Calculated properties

## HgPb4S5 in I4
rMGGAC results
calculated lowest direct bandgap: 1.387 eV

## vanadium dioxide (VO2) in Pnnm, on the lattice of MnO2
LDA+U results
net spin moment: 0.33 μB/atom

## Zr2HfS5Te in P1, -2% biaxial strain in the (001) plane
HSE06+D3 results
calculated lowest direct bandgap: 1.700 eV
mh* (harmonic average over directions): 0.354 m_0
elastic strain energy: 9.499 meV/atom
mean biaxial stress (tension positive): -3.067 GPa

## HgN3 in P21/c, at 1 GPa
rev-vdW-DF2 results
mh* (harmonic average over directions): 0.685 m_0